Simulation summary

formula & space group & system & theory & surface energy per unit area [J/m2] \\
\hline
Al2SbP & No. 122 & (112) surface plane & r2SCAN & 0.95 \\
Pt3Mg & No. 221 & (211) surface plane & r2SCAN & 1.86 \\
Ca3Ag3Zn8 & Immm & (012) surface & r2SCAN+rVV10 & 1.12 \\
HfYN2 & No. 166 & (10-14) surface plane & PBEsol & 1.43 \\